DFT results

Pb<sub>3</sub>GeO<sub>8</sub> [P-4m2] was studied in LDA, where its calculated band-gap energy equals 0.00 eV.
Within PBEsol, Sn3Si4 [R-3m] is found to have a volume of 25.9 Å³/atom.
ordered Ga<sub>0.25</sub>Al<sub>0.75</sub>P<sub>0.5</sub>Sb<sub>0.5</sub> [P-4m2] was studied in r2SCAN+D4+SOC, where its effective mass of electrons equals 0.40 m_0.
Within GFN1-xTB (tight binding), SnGe<sub>3</sub>Si<sub>8</sub> [P3m1] is found to have a minimum optical phonon frequency ω<sub>min</sub> at the Γ point (imaginary modes negative) of 33.11 cm^-1.
Within r2SCAN, CaY<sub>2</sub>SnO [P4/mmm] is found to have a crystallographic density D<sub>x</sub> of 5.397 g cm⁻³, a mean NN distance of 2.580 Å, a unit-cell parameter a of 4.762 Å, a c-axis length of 4.784 Å and an average distance from the O site to its 6 nearest neighbors of 2.385 Å.
Within PBEsol, Gd<sub>3</sub>GaO [Pm-3m] (-3.6% uniaxial strain along [001], other dimensions held) (remark: not the ground state) is found to have a mean NN distance of 2.498 Å, a minimum first-shell coordination distance d<sub>min</sub> of Gd of 2.265 Å and a first-shell Gd bond distance (max.) of 2.349 Å.
Cd3BiClI2 [Pm] was studied in r2SCAN, where its calculated band-gap energy equals 0.45 eV.
Y<sub>2</sub>ZnIn [Fm-3m] (+1.5% biaxial strain in the (110) plane) was studied in CHGNet 0.3.0 (machine-learned potential), where its minimum optical phonon frequency ω<sub>min</sub> at the Γ point (imaginary modes negative) equals 42.26 cm^-1.
Within r2SCAN+SOC, RuPtO<sub>4</sub> [Cmmm] is found to have a calculated band-gap energy of 0.00 eV.
TiCuIn [P6<sub>3</sub>/mmc] was studied in LDA, where its volume equals 15.6 Å³/atom.
TiMoN [Imma] was studied in SevenNet-l3i5 (machine-learned potential) (remark: doubtful: it relaxed to a cell whose proportions differ from the given one's by over 8%), where its minimum optical phonon frequency ω<sub>min</sub> at the Γ point (imaginary modes negative) equals 135.2 cm^-1.
Mg<sub>3</sub>ScAg<sub>4</sub> [P4/mmm] was studied in LDA, where its density of states within about 0.2 eV of the Fermi energy equals 0.469 states/eV per atom.
Within HSE06, Ga3AlSbP2N [Pmm2] is found to have a bulk modulus K of 88 GPa.
Within r2SCAN, ZrCdAg<sub>2</sub> [I-4m2] is found to have a resistivity–mean free path product in the basal plane of 18.02 10⁻¹⁶ Ω m² and a ρ<sub>0λ</sub> along c of 17.72 10⁻¹⁶ Ω m².
Within r2SCAN, Al<sub>2</sub>NP [P3m1] (at 4.5 GPa) is found to have a unit-cell parameter a of 3.430 Å, a c-axis length of 17.02 Å, a crystallographic density D<sub>x</sub> of 2.843 g cm⁻³, a mean NN distance of 2.015 Å, a minimum first-shell coordination distance d<sub>min</sub> of P of 2.219 Å and a first-shell P bond distance (max.) of 2.337 Å.
ZrTiZn [P4/nmm] was studied in r2SCAN, where its crystallographic density D<sub>x</sub> equals 6.239 g cm⁻³, its mean NN distance equals 2.800 Å, its unit-cell parameter a equals 3.128 Å, its c-axis length equals 11.12 Å and its average distance from the Zn site to its 13 nearest neighbors equals 2.964 Å.
Within r2SCAN, cubic perovskite YAlO<sub>3</sub> is found to have an E<sub>f</sub> of -3.53 eV per atom. When YAlO3 (perovskite, Pnma) is measured, the formation enthalpy is -1813.4 kJ/mol (298 K).
Cd3Zn3SeTe5 [P3m1] (+3% uniaxial strain along [0001], other dimensions held) was studied in MGGAC, where its calculated lowest direct band-gap energy E<sub>dir</sub> equals 1.350 eV.
Within LDA, Cu<sub>2</sub>ZnHfSe<sub>4</sub> [I-4] is found to have a volume of 21.8 Å³/atom.
Within PET-OMat-S (machine-learned potential), ZrTiNSe [R3m] is found to have a bulk modulus K of 151 GPa.
GaIn3As4 [P2/m] was studied in HSEsol, where its density of states within about 0.2 eV of the Fermi energy equals 0.272 states/eV per atom.
Within AM05, Mn<sub>5</sub>Si [Cmmm] (at 6 GPa) is found to have a net magnetization of 0.50 μ_B/atom.
ordered Cs<sub>0.5</sub>K<sub>0.5</sub>Na<sub>0.25</sub>Li<sub>0.75</sub>Te [Fmm2] was studied in r2SCAN, where its average bond length from Li to its 4 closest atoms equals 2.930 Å.
Within HSE06, MoZr2C3 [P3m1] is found to have an E<sub>f</sub> of -0.03 eV per atom.